When GaAl2N3 (space group Cm) (Cm order with 50% unlike pairs) is calculated with PBE, the lattice constant a is 11.58 Å, the cell length b is 3.159 Å, the c-axis length is 7.477 Å, the crystal density is 4.165 g/cc, the average nearest-neighbour interatomic distance is 1.912 Å and the cell angle beta (conventional cell) is 104.9 deg.